{"formula": "Ag_4 cluster on the clean GaAs(110) surface", "case": "best structure from the search, no reaction with the substrate", "xc": "r2SCAN+rVV10", "remark": "this method missed its lab check; the flat form isn't level", "energy gain per atom on clustering of isolated adatoms (positive if clustering is favourable) [eV]": 0.53, "E/atom above the bulk metal [eV]": 0.77, "average energy per atom needed to remove all atoms of the cluster from the surface to vacuum as free atoms [eV]": 2.40, "dissociation energy into adsorbed 2-atom and 2-atom clusters [eV]": 0.26}
{"formula": "α-cristobalite SiO2(101) with 4.9 Si-H per nm²", "case": "recoil ejection of SiH from the surface, T = 0 K, supercell area 1.63 nm², one trajectory following a 23.13 eV outward normal recoil of the whole SiH species, with its Si atom 1.35 Å deeper than the topmost atom and 3 Si–O bonds to the surface", "xc": "r2SCAN molecular dynamics", "normal kinetic energy of SiH at 55.09 fs [eV]": 1.91, "normal kinetic energy of SiH at 69.96 fs [eV]": 1.49, "normal kinetic energy of SiH at 86.58 fs [eV]": 1.28}
{"formula": "rutile GeO2", "sg": "P42/mnm", "case": "Al on Ge's site, charge 0, spin 1/2, about Cs symmetry, nucleus: Ge with 6 O at 1.83 to 1.98 Å, 1.98 Å from the atom with the most spin", "xc": "r2SCAN on HSE06 geometries", "remark": "the isotropic part lacks core polarization", "a_iso(⁷³Ge) [MHz]": 7.16, "anisotropic ⁷³Ge hyperfine coupling constant b (A∥ = a + 2b) [MHz]": 0.22}
{"formula": "a-InGaZnO4", "case": "O atom (neighbours Ga at 1.89 Å (which has 4 O), Zn at 1.99 Å (4 O), Zn at 2.12 Å (4 O), In at 2.25 Å (4 O); 5.79 Å from the defect) at an O vacancy holding one H (charge 0; as H on metal; the missing O was bonded to 2 In and 1 Ga; nearest metals Ga at 2.1 Å, Ga at 2.3 Å, In at 2.5 Å, In at 2.7 Å and In at 3.4 Å)", "xc": "r²SCAN", "remark": "not checked against measurements; a learned potential made the glass; it may ionize in a larger cell; this form is never the stable one in HSE06", "isotropic ¹⁷O hyperfine constant a_iso [MHz]": -147, "¹⁷O hyperfine tensor eigenvalue closest to zero [MHz]": -137, "intermediate-magnitude principal value of the ¹⁷O hyperfine tensor [MHz]": -137, "¹⁷O hyperfine principal value (largest in magnitude) [MHz]": -168}
{"formula": "Cu3N", "sg": "Pm-3m", "xc": "optB88-vdW//rev-vdW-DF2", "remark": "not checked against measurements", "ΔE_f [eV/atom]": 0.23, "lab value": "formation enthalpy 17.8 kcal/mol (298 K)"}
{"formula": "COH on the (211) surface of iridium", "xc": "optB88-vdW//rev-vdW-DF2", "remark": "the same calculation in rev-vdW-DF2 missed its lab check", "formation energy w.r.t. CH4(g) + H2O(g) + H2(g) [eV]": 0.70}
{"formula": "H-covered, 2×2-reconstructed In0.5Ga0.5P(001) surface", "case": "reaction PH3(g) + H* → PH2* + H2(g) (exchange with a surface group; the molecule's H atom bonds to the surface group's H atom, and the rest of the molecule stays on the surface) at a surface P atom, each dimer carrying one hydrogen atom, supercell area 1.28 nm²", "xc": "transition-state theory on rev-vdW-DF2//r2SCAN+rVV10", "remark": "not checked against measurements; one random arrangement of the alloy", "log10 of the gas-surface reaction rate in s⁻¹ per free site at a reactant gas pressure of 1 Torr and 400 °C": -6.3, "log10 of the gas-surface reaction rate in s⁻¹ per free site at a reactant gas pressure of 1 Torr and 550 °C": -4.6, "log10 of the gas-surface reaction rate in s⁻¹ per free site at a reactant gas pressure of 1 Torr and 700 °C": -3.5, "log₁₀ of the first-order rate constant for reaction from the adsorbed state, in s⁻¹, at 400 °C": 0.7, "log₁₀ of the first-order rate constant for reaction from the adsorbed state, in s⁻¹, at 550 °C": 2.7, "log₁₀ of the first-order rate constant for reaction from the adsorbed state, in s⁻¹, at 700 °C": 4.0}
{"formula": "the reaction CCHO* → CCO* + H* on Ru(10-11)", "xc": "harmonic transition-state theory on RPBE//rev-vdW-DF2", "log10(k_1/s⁻¹), forward step, T = 200 °C": 11.8, "log10(k_1/s⁻¹), forward step, T = 300 °C": 12.2, "log10(k_1/s⁻¹), forward step, T = 400 °C": 12.6, "common logarithm of the rate constant of the back reaction in s⁻¹ per site, at 300 °C and unit coverages": 4.9}
{"formula": "the gas-phase dissociation Sn(OAc)2⁻ (rearranged) → Sn(OAc) + OAc⁻", "xc": "ωB97M-V//ωB97X-D3(BJ)", "remark": "not checked against measurements", "reaction energy for dissociation at 0 K [eV]": 1.70}
{"formula": "in-plane F diffusion in the Σ5 (310)/[001] symmetric tilt GB of BCC Mo", "xc": "RPBE", "remark": "the same calculation in r2SCAN missed its lab check", "segregation energy, E_seg, with respect to the most stable bulk site in Mo (negative for attraction) [eV]": -2.10}
{"formula": "Si2N2O", "sg": "Cmc2_1", "case": "H interstitial, in the lowest-energy configuration along its migration path", "xc": "HSE06", "remark": "a rival form or path lies close; not checked against measurements", "lowest principal value of the elastic dipole tensor for q = +1, E_F = E_VBM (positive = expansive) [eV]": -4.4, "intermediate principal value of the elastic dipole tensor (positive = expansive) for charge state +1, Fermi level at the VBM [eV]": -2.9, "highest elastic dipole principal value for the defect with charge +1, Fermi level at the top of the valence band (expansion positive) [eV]": -1.8}
{"formula": "Au", "sg": "Fm-3m", "case": "r2SCAN-relaxed structure", "xc": "LAK + Boltzmann transport with a constant relaxation time", "remark": "the same calculation in r2SCAN missed its lab check on Hall coefficients for a constant mean free path", "ordinary Hall coefficient for ω_cτ ≪ 1 at 295 K (R_H < 0 for electrons) [×10⁻¹⁰ m³/C]": -0.885}
{"formula": "a-Al2O3 with an areal fluorine density of 7.2×10¹⁴ cm⁻²", "case": "reaction Al* + 3 F* + NH3(g) → Al vacancy + AlF3(NH3)(g) at a top Al atom (originally bonded to 2 O and 2 F), 1.11 nm² surface cell", "xc": "ωB97M-V//r2SCAN+rVV10", "remark": "not checked against measurements; one patch of a glass that a learned potential made; the surface is metastable, as it has a lower form", "ΔE_rxn per atom removed (overall reaction) [eV]": 1.36}
{"formula": "gaseous CF2ClI", "case": "name: chlorodifluoroiodomethane", "xc": "ωB97M-V//ωB97X-D3(BJ)", "VIE [eV]": 10.17, "adiabatic ionization energy [eV]": 10.03}
{"formula": "vapor-phase conversion of Al(CH3)3 to Al(N(CH3)2)(CH3)2 by protonolysis with HN(CH3)2 (byproduct CH4)", "xc": "CCSD(T)//ωB97X-D3(BJ)", "298 K reaction enthalpy [kJ/mol]": -103.8}
{"formula": "polar o-phase (Pca21) Hf0.5Zr0.5O2 (010) film with 6 layers of metal ions and vacuum on both sides", "case": "polar axis along c, alternating Hf and Zr planes, 2 HCl adsorbed per 27 Å² surface cell on each side", "xc": "r2SCAN+rVV10", "remark": "not checked against measurements", "effective coordination number (ECN) in cation layer 1 from the surface, top and bottom averaged": 6.7, "effective coordination number (ECN) in cation layer 2 from the surface, top and bottom averaged": 6.8, "effective coordination number (ECN) in cation layer 3 from the surface, top and bottom averaged": 6.8}
{"formula": "protonolysis reaction NbCl5(g) + HI(g) → NbCl4I(g) + HCl(g)", "xc": "PW6B95-D3(BJ)//ωB97X-D3(BJ)", "remark": "the same calculation in ωB97M-V missed its lab check on activation energies", "ΔH‡(298 K) relative to separated reactants on the singlet surface [kJ/mol]": 20.8}
{"formula": "4H-SiC", "case": "Cu substitutional on Si, 4H polytype, charge +1, spin 1, on the hexagonal site of Si, about C1 symmetry, nucleus: C with 3 Si at 1.87 to 1.90 Å and 1 Cu at 2.00 Å, 3.3 Å from the atom with the most spin", "xc": "r2SCAN on HSE06 geometries", "∫(ρ↑ − ρ↓) dV over the atom's Voronoi cell [electrons]": 0.233}
{"formula": "amorphous indium zinc oxide with an atomic In:Zn ratio of 2:1", "case": "H atom (neighbours Zn at 1.70 Å (which has 4 O), Zn at 1.82 Å (4 O), In at 2.33 Å (4 O); nearest O at 2.59 and 2.76 Å) at an O vacancy holding one H (charge 0; as H on metal; the missing O was bonded to 2 In and 1 Zn; nearest metals In at 2.0 Å, In at 2.0 Å, Zn at 3.0 Å, Zn at 3.3 Å and In at 3.7 Å)", "xc": "LAK on r2SCAN geometries", "remark": "a learned potential made the glass; it may ionize in a larger cell; this form is never the stable one in HSE06", "N_s↑ − N_s↓ in the atom's PAW sphere [electrons]": 0.012}
{"formula": "Si", "sg": "Fd-3m", "case": "Zn_i at the 30° Shockley partial, Burgers vector 1/6⟨112⟩, line along ⟨110⟩, glide plane (111), core structure: glide set, with its core atoms paired along the line, one defect per 15.4 Å of line", "xc": "HSE06 on r2SCAN geometries", "remark": "not checked against measurements", "stable q (core site, E_F − E_V = E_g/2) [e]": 0.00, "equilibrium charge state q in the bulk for E_F = E_VBM + E_g/2 [e]": 1, "(+1/0) transition level above the bulk valence band maximum for the defect at the dislocation core [eV]": 0.27, "charge transition level ε(+2/+1) in the bulk, relative to the VBM [eV]": 0.34, "charge transition level ε(+1/0) in the bulk, relative to the VBM [eV]": 0.74}
{"formula": "Al", "sg": "Fm-3m", "case": "cleavage fracture on a (111) plane decorated with Ga_Al substitutional defects, 3.63 Ga atoms/nm² (1 per 4 primitive surface cells), charge-neutral supercell, cleaved between atomic layers 2.30 Å apart", "xc": "r²SCAN", "remark": "this method missed its lab check", "E_seg per Ga atom (bulk → relaxed cleavage surface, negative values weaken cohesion) [eV]": -0.26, "change in relaxed work of separation ΔW_sep/W_sep,0 relative to the pure crystal [%]": -8.1}
{"formula": "gaseous RhHI2", "xc": "ωB97M(2)//PBE0-D3(BJ)", "remark": "a ground state's spin is unsure", "energy of the triplet above the singlet [kJ/mol]": 24.2}
{"formula": "isolated Sc⁰–Sr⁰ atom pair", "case": "pair energy minus the sum of the isolated-atom energies, lowest state found", "xc": "scalar-relativistic Hartree-Fock", "remark": "not checked against measurements", "interaction energy ΔE_int at 2 Å [eV]": 5.939, "interaction energy ΔE_int at 2.2 Å [eV]": 3.729, "interaction energy ΔE_int at 2.4 Å [eV]": 2.436, "interaction energy ΔE_int at 2.6 Å [eV]": 1.594, "interaction energy ΔE_int at 2.8 Å [eV]": 1.014, "interaction energy ΔE_int at 3 Å [eV]": 0.640}
{"formula": "RuAl", "sg": "Pm-3m", "case": "Mg diffusion via vacancies, substituting for Ru, as a complex with a vacant Ru site", "xc": "PBEsol on r2SCAN geometries", "remark": "the same calculation in r2SCAN missed its lab check; an upper bound", "E_a for diffusion at constant c_v [eV]": 2.18}
{"formula": "Cu", "sg": "Fm-3m", "case": "W migration by the vacancy mechanism, on Cu's site, paired with a vacancy of Cu", "xc": "RPBE on r2SCAN geometries", "remark": "the same calculation in r2SCAN missed its lab check on differences between solutes", "intrinsic diffusion activation energy (equilibrium vacancies) [eV]": 2.05, "E_a for diffusion at constant c_v [eV]": 1.09}
{"formula": "gaseous SnH2(PMe3)⁻", "case": "doublet, in loosely held pieces, anion of: dihydrido(trimethylphosphine)tin", "xc": "ωB97X-D3(BJ)", "zero-point energy [eV]": 3.370}
{"formula": "zinc blende InP", "case": "H interstitial next to a Be substitutional on In, charge 0, C3v symmetry, local vibrational mode: the 3rd highest of 7 found about its light atoms, a bend or wag of H across its bond to P, 2-fold degenerate", "xc": "r²SCAN", "remark": "further local modes may be missing", "wave number within the harmonic approximation [1/cm]": 500, "harmonic frequency calculated in the 64-atom host supercell with one k-point [1/cm]": 502}
{"formula": "amorphous Al2O3 on amorphous InGaZnO4", "case": "Zn atom (bonded to 3 O at 2.04 to 2.18 Å and 1 Ga at 2.41 Å; 3.4 Å from the defect's centre; 1.8 Å into the amorphous InGaZnO4 from the interface) at C on O's site with added H (charge +3; 0.3 Å into the amorphous InGaZnO4 from the interface) in a stack", "xc": "PBEsol ΔSCF on HSE06 geometries", "remark": "atoms' shifts narrowly missed their lab check; one small model of the interface; includes a wider rearrangement of the stack; atoms move off their sites; a lower structure may be missing", "Zn 2p core-electron binding energy shift (ΔCEBE), zeroed at the interior average of the amorphous InGaZnO4 film without the defect [eV]": 0.61, "initial-state Zn 2p CLS vs. the mean line of the defect-free a-InGaZnO4 interior [eV]": 1.04, "final-state shift ΔE_FS(Zn 2p) vs. the mean line inside a-InGaZnO4 without the defect [eV]": -0.43}
{"formula": "isolated Cl adatom on Co(0001)", "xc": "transition-state theory on RPBE", "remark": "the same calculation in r2SCAN+rVV10 missed its lab check on barriers; only a scale, as the barrier is under 3 kT", "Γ_hop per path in the easiest direction at 400 °C [s⁻¹]": 2.4e+11}
{"formula": "the aqueous cleavage of the Si-C bond of SiF3-CH3 (a cluster model of a low-k organosilicate) by acid hydrolysis with H3O⁺", "case": "no further explicit waters, etchant at 1 mol/L, direct path with no adduct", "xc": "PBE0-D3(BJ)/SMD//B3LYP-D4", "remark": "this method missed its lab check; with so few waters the separated reactants lie too high, so the etchant seems too reactive", "reactant-complex free energy at 25 °C, referenced to the free reactants [kJ/mol]": 24.2, "Gibbs energy of the transition state relative to the separated reactants (Si-O forms, Si-C breaks and H transfer, 25 °C) [kJ/mol]": 183.7, "product-complex free energy at 25 °C, referenced to the free reactants [kJ/mol]": 49.6}
{"formula": "HfO2(001) (monoclinic, hydroxylated, 7.6 bridging OH/nm²)", "case": "band of the bend of OH bonded to two Hf (mixed with the skeletal bend at OH bonded to two Hf; antisymmetric Hf-O stretch of OH bonded to two Hf; the 5th highest in wavenumber of 5 such; one mode per cell) at the reacting site after the step O-H* + HfCl4 → O-HfCl3* + HCl, cell area 1.1 nm²", "xc": "rev-vdW-DF2", "remark": "not checked against measurements; the product may have lower forms; less sure, as it couples to atoms that were held", "absolute IR intensity A per cell (E-field perpendicular to the surface) [km/mol]": 2.3}
{"formula": "amorphous In-Ga-Zn oxide (In:Ga:Zn = 1:3:6)", "case": "O atom (bonded to 1 Ga and 3 Zn at 1.84 to 2.07 Å), defect-free, quenched sample 3", "xc": "r²SCAN", "remark": "such values missed their lab check; a learned potential made the glass", "¹⁷O QCC (C_Q) [MHz]": -1.97, "asymmetry η_Q of the quadrupole coupling tensor": 0.87}